Compound, Space group, System, Functional, Remark, Net moment [μB/atom], experiment
CoNi5, No. 12, -, OFR2, -, 0.83, -
MnFe8Co3Pd4, No. 99, -, PBEsol, -, 1.76, -
Cr3NbZr2N6, No. 156, lattice parameters set to Cr3NbTi2N6 values, HSE06, -, 0.59, -
Fe3PtPdNi7, No. 47, -, rMGGAC, -, 1.27, -
Ti3Cu4, No. 139, -, PBEsol, -, 0.05, -
Sc3Cu4, No. 139, -, r2SCAN+rVV10, -, 0.15, -
Rb3OsS4, No. 139, -, HSE06, -, 0.13, -
VZnGa, P63/mmc, -, OFR2, -, 0.41, -
CoVRhSe4, No. 8, -, r2SCAN, -, 0.43, -
Sr2Cr3As2O2, No. 139, FM spin arrangement, WC, -, 0.86, -
L12 PtNi3, -, shear strain of +1.2% between the [110] and [001] directions, WC, -, 0.56, "unstrained PtNi3 (Cu3Au type, Pm-3m): saturation moment per atom 0.415 μB (0 K, ordered state)"
WCo7, Fm-3m, -1% biaxial strain in the (001) plane, v2-sregTM, -, 1.04, -
MnAgIn2Te4, I-42m, +3% biaxial strain in the (001) plane, r2SCAN, -, 0.53, -
bcc Fe, No. 229, -2.4% strain applied along the [111] axis, LDA, -, 2.00, unstrained Fe (Im-3m): saturation moment per atom 2.221 μB (0 K)
CuV2O6, No. 2, -2.4% equibiaxial strain in (001), PBEsol, -, 0.11, -
V3RhGaTe8, No. 160, -, HSE06, -, 0.19, -
MgLa2FeS6, No. 148, -, BEEF-vdW, -, 0.18, -
Mo2Ta2S3Te5, No. 156, -, HSE06, -, 0.13, -
Fe6Sc2N, No. 123, -, LDA, -, 1.04, -
AgMn2SbTe4, No. 121, -, LDA, not the ground state, 1.23, -
La2FeAlSe6, No. 225, -, PBEsol, -, 0.25, -
Co6BSn2, P-62m, on the lattice of Co6BGe2, vdW-DF-cx, -, 0.43, -
NiVO4, No. 13, under 6 GPa pressure, PBEsol, -, 0.14, -
HfMnSe4, C2/m, -, HSE06, -, 0.50, -
CoNi5O8, No. 216, +2% equibiaxial strain in (111), PBEsol, doubtful, 0.07, -
ZnCdMnNbO6, No. 1, opposite spins on successive (001) layers, r2SCAN, -, 0.00, -
Mn6CN2, P-31m, at 10 GPa, mBEEF, -, 1.56, -
Co2Al3, I4/mmm, at 4.5 GPa, PBEsol, -, 0.19, -
CaCoF6, No. 166, lattice parameters set to BaCoF6 values, TASK, -, 0.62, -
Sr2CuP2O8, No. 12, -, PBEsol0, -, 0.08, -
CaCoCu4O6, No. 25, -, PBEsol, -, 0.21, -
YCoF6, No. 148, lattice parameters set to InCoF6 values, HSE06, -, 0.50, -